A (1 0 0) slab of Ta-Nb-Ga compound Ta2NbGa2 (P4/mbm) (film thickness 10.3 Å) was studied in LDA (remark: doubtful: it includes the strain energy of another functional's geometry), where its surface energy equals 2.99 J/m².

A (1 0 0) slab of Rh-Cu compound RhCu5 (Cmmm) (film thickness 3.7 Å) was studied in PBEsol, where its surface energy equals 2.00 J/m².

The (010) surface of AgCdInSe3 (Cm) (6.4 Å film) was studied in MACE-MPA-0+D3(BJ) (machine-learned potential), where its surface energy equals 0.47 J/m².

A (1 1 0) slab of rubidium potassium cobalt hydride Rb2KCoH6 (Fm-3m) (film thickness 8.8 Å) was studied in PBEsol, where its surface energy equals 0.42 J/m².

Within r2SCAN, a (1 0 0) slab of cesium palladium mercury chloride Cs2PdHgCl6 (I4/mmm) (film thickness 7.4 Å) is found to have a surface energy of 0.19 J/m².

Within SevenNet-0 (machine-learned potential), a (1 0 0) slab of barium aluminum germanide Ba3Al2Ge2 (Immm) (film thickness 10.8 Å) is found to have a surface energy of 0.51 J/m².

Within r2SCAN, the (100) surface of ScPd7Ge2 (I4/mmm) (4.0 Å film) is found to have a surface energy of 1.51 J/m².

A (11-20) slab of In2Al2BAs5 (R3m) (film thickness 8.0 Å) was studied in MACE-MPA-0 (machine-learned potential), where its surface energy equals 0.26 J/m².

Within PET-OMat-S (machine-learned potential), a (1 0 0) slab of cesium vanadium fluoride Cs2VF4 (I4/mmm) (film thickness 6.3 Å) (remark: not the ground state) is found to have a surface energy of 0.35 J/m².

Within vdW-DF2, a (11-20) slab of Pb4SnSe4Te (R-3m) (film thickness 8.7 Å) (remark: doubtful: it includes the strain energy of another functional's geometry) is found to have a surface energy of 0.28 J/m².

A (10-10) slab of Sc-Ru-Al compound Sc2RuAl3 (P6_3/mmc) (film thickness 4.6 Å) was studied in HSE06 (remark: doubtful: it includes the strain energy of another functional's geometry), where its surface energy equals 1.52 J/m².

A (0 0 1) slab of Te (Pm-3m) (film thickness 9.5 Å) was studied in PBEsol (remark: doubtful: the cells may differ in a second way, such as a distortion that only some of them made, so their differences needn't come from the stated change), where its surface energy equals 0.24 J/m².

A (1 0 0) slab of Ti-In-Bi compound Ti5In2Bi (I4/mmm) (film thickness 8.4 Å) was studied in r2SCAN+rVV10, where its surface energy equals 1.58 J/m².

Within HSE12, the (11-20) surface of Ir3Si2 (P-3m1) (7.9 Å film) (remark: doubtful: it includes the strain energy of another functional's geometry) is found to have a surface energy of 2.59 J/m².

Within MS1, a (1 1 0) slab of Ti-Nb-In compound Ti2NbIn (P4/mmm) (film thickness 4.7 Å) (remark: doubtful: it includes the strain energy of another functional's geometry) is found to have a surface energy of 1.83 J/m².

Within r2SCAN, a (10-10) slab of manganese platinum fluoride MnPtF6 (R-3) (film thickness 6.0 Å) (remark: not the ground state) is found to have a surface energy of 0.47 J/m².

A (10-10) slab of Mg-Ir-Cu-In compound Mg3Ir2CuIn3 (P-62m) (film thickness 6.6 Å) was studied in HSE06 (remark: doubtful: it includes the strain energy of another functional's geometry), where its surface energy equals 1.31 J/m².

A (1 0 0) slab of Pt-Pd-Zn compound PtPd8Zn2 (C2/m) (film thickness 6.7 Å) was studied in SevenNet-0 (machine-learned potential), where its surface energy equals 1.58 J/m².

Within BLYP, a (11-20) slab of zirconium chromium aluminum carbide ZrCrAlC (P-6m2) (film thickness 4.6 Å) (remark: doubtful: it includes the strain energy of another functional's geometry) is found to have a surface energy of 1.46 J/m².

A (1 0 0) slab of calcium copper arsenide CaCu2As2 (P4/nmm) (film thickness 8.2 Å) was studied in r2SCAN-L (remark: doubtful: it includes the strain energy of another functional's geometry), where its surface energy equals 0.73 J/m².

A (10-10) slab of lanthanum gold aluminum silicide La3AuAl3Si2 (P-62m) (film thickness 12.5 Å) was studied in mBEEF (remark: doubtful: it includes the strain energy of another functional's geometry), where its surface energy equals 0.81 J/m².

The (111) surface of Li2PtH6 (Fm-3m) (7.6 Å film) was studied in optB88-vdW (remark: doubtful: it includes the strain energy of another functional's geometry), where its surface energy equals 0.30 J/m².

The (110) surface of Zn2OS (I-42d) (5.2 Å film) was studied in rMS-RPBEl (remark: doubtful: it includes the strain energy of another functional's geometry), where its surface energy equals 0.45 J/m².

Within PET-OMAD-S (machine-learned potential), a (0 1 0) slab of CuGe2As3 (Cc) (film thickness 17.8 Å) is found to have a surface energy of 0.63 J/m².

Within HSE06, a (10-10) slab of manganese gallium silicide Mn2Ga2Si (P-3m1) (film thickness 10.4 Å) (remark: doubtful: it includes the strain energy of another functional's geometry) is found to have a surface energy of 0.89 J/m².

The (110) surface of RhPt5 (P4/mmm) (3.9 Å film) was studied in r2SCAN+SOC (remark: doubtful: it includes the strain energy of another functional's geometry), where its surface energy equals 2.14 J/m².

A (1 1 0) slab of Cu-In compound CuIn3 (P2_1/m) (film thickness 3.5 Å) was studied in r2SCAN, where its surface energy equals 0.61 J/m².

Within HISS, a (10-10) slab of Mg-Ru-Pd-Sn compound Mg3RuPd2Sn3 (P-62m) (film thickness 6.6 Å) (remark: doubtful: it includes the strain energy of another functional's geometry) is found to have a surface energy of 1.10 J/m².

Within r2SCAN, a (11-20) slab of Ba-Rh-Pd-Ga compound BaRhPd2Ga4 (R-3m) (film thickness 10.6 Å) is found to have a surface energy of 0.93 J/m².

A (11-20) slab of Mg-Sc-Ir-Ga compound MgScIr2Ga2 (P-3m1) (film thickness 8.7 Å) was studied in r2SCAN, where its surface energy equals 1.68 J/m².

Within HISS+SOC, a (1 0 0) slab of niobium telluride NbTe4 (P4/mcc) (film thickness 13.0 Å) is found to have a surface energy of 0.12 J/m².

The (10-10) surface of Sc3NiGa3Ge2 (P-62m) (22.9 Å film) was studied in PBEsol, where its surface energy equals 1.16 J/m².